1. tetragonal PtAl₄Si in P4/mmm, neutral Pt_Al, pure-element reservoirs, 24-atom supercell: optB88-vdW (remark: doubtful: it includes the strain energy of another functional's geometry) defect formation enthalpy ΔHf -0.43 eV
2. hexagonal Cr₂WMoN₄ in P-6m2, (11-20) surface plane, 4.2 Å thick film: DFT (PBEsol) E_vac − EF 4.24 eV
3. hexagonal MnCoGe in P6₃/mmc, (11-20) surface plane, 4.0 Å thick film: DFT (PBEsol) net magnetic moment μ 1.18 μB/atom
4. Rb3TaSe3Te in Cmc21: hybrid DFT (HSE06) average volume per atom 39.1 Å³ per atom
5. tetragonal Sc₅GeTe₄ in I4/m, (1 0 0) surface plane, 9.1 Å thick film: DFT (PBEsol) D(E) averaged from about 0.2 eV below to about 0.2 eV above EF 0.631 states/eV per atom
6. trigonal gadolinium trihydride in P-3c1, neutral V_H (9-fold site), 24 atoms/cell: DFT (PBEsol) D(E) averaged from about 0.4 eV below to about 0.4 eV above EF 0.203 states/eV per atom, net magnetic moment of the simulation cell (spin only) 42.8 μ_B, maximum site-projected spin moment 6.872 μ_B
7. tetragonal iridium in I4/mmm, Nb_Ir, 1 out of 36: DFT (PBEsol) substitutional energy -2.04 eV
8. ScPd9Ag2 in P4/mmm, Cu substituting for Ag, 1 in 8: DFT (r2SCAN) cell parameter a 3.955 Å, lattice constant c 11.83 Å, average distance from the impurity site to the 12 nearest atoms 2.749 Å, change in average atomic volume -0.674 %
9. monoclinic Ni₃MoAl₂B₄ in Cm: SevenNet-l3i5 (machine-learned potential) (remark: doubtful: it relaxed to a cell whose proportions differ from the given one's by over 8%) transverse sound velocity vt of the polycrystalline aggregate 3.225 km/s, Debye characteristic temperature from elastic data 501.2 K
10. trigonal Ru₃Rh₂Co₅ in P3m1, Au_Co (site 3 of 5), 6.67% Au doping: DFT (PBEsol) D(E) averaged from about 0.4 eV below to about 0.4 eV above EF 1.203 states/eV per atom, spin polarization near EF -4.12 %, net magnetic moment of the simulation cell (spin only) 19.23 μ_B, maximum site-projected spin moment 1.748 μ_B
11. trigonal LiTl₂TiCl₆ in P-3m1, (10-10) surface plane, 5.9 Å thick film: hybrid DFT (HSE06) E_vac − E_VBM 5.88 eV
12. monoclinic WOBr₂I₂ in C2/m, Se_Br, 1 out of 10: r2SCAN+rVV10 D(E) averaged from about 0.4 eV below to about 0.4 eV above EF 0.288 states/eV per atom
13. tetragonal CaY₈ in I4/mmm: HSEsol D(E) averaged from about 0.4 eV below to about 0.4 eV above EF 1.451 states/eV per atom
14. B2 Cd2 O5 in P1̄, Zn atom occupying a B lattice site (site 1 of 2), site fraction 1/8: RS-DDH computed maximum gap around the Fermi energy 2.486 eV, computed occupied-unoccupied gap 2.445 eV, net magnetic moment of the simulation cell (spin only) 1 μ_B, maximum site-projected spin moment 0.362 μ_B
15. orthorhombic La₂MnPd₃Sb₄ in C222, Sn_Sb (site 2 of 3), 1 out of 12: DFT (PBEsol) (remark: not the ground state) D(E) averaged from about 0.4 eV below to about 0.4 eV above EF 0.564 states/eV per atom, spin polarization near EF -29.25 %, net magnetic moment of the simulation cell (spin only) 11.37 μ_B, maximum site-projected spin moment 3.545 μ_B
16. hexagonal ScSH in P-6m2, (11-20) surface plane, 6.9 Å thick film: WC E_vac − E_VBM 5.18 eV
17. monoclinic In₇GaAl₂P₆As₄ in C2: PET-OMAD-S (machine-learned potential) formation energy from the elements -0.26 eV/atom
18. cubic Ba₂ZnSn in Fm-3m, (1 1 0) surface plane, 8.7 Å thick film: TM computed VBM–CBM gap 0.00 eV
19. tetragonal Mg₅GaSn in P4/mmm, Hg_Ga, 1 out of 8: hybrid DFT (HSE06) (remark: doubtful) D(E) averaged from about 0.4 eV below to about 0.4 eV above EF 0.233 states/eV per atom
20. calcium titanate-type magnesium aluminum oxide, As_Mg, 1 out of 6: r2SCAN+D3(BJ) net magnetic moment of the simulation cell (spin only) 1 μ_B, maximum site-projected spin moment 0.278 μ_B
21. rhombohedral CaCuZnAl in R3m, (11-20) surface plane, 4.2 Å thick film: DFT (PBEsol) D(E) averaged from about 0.2 eV below to about 0.2 eV above EF 0.738 states/eV per atom
22. VCl2I in Amm2, neutral I-on-Cl antisite (site 2 of 3), 32-atom cell: HISS net magnetic moment of the simulation cell (spin only) 16 μ_B, maximum site-projected spin moment 1.889 μ_B
23. LiLa2MoO6 in P21/c, neutral O vacancy (site 3 of 3), 40-atom cell: r2SCAN50 computed occupied-unoccupied gap 4.520 eV, net magnetic moment of the simulation cell (spin only) 6 μ_B, maximum site-projected spin moment 1.348 μ_B
24. hexagonal ScNi₂Si in P6₃/mmc, neutral V_Ni, 32 atoms/cell: DFT (r2SCAN) mean radial displacement of the defect's first coordination shell (positive outward) 0.001 Å, greatest distance moved by any host atom 0.148 Å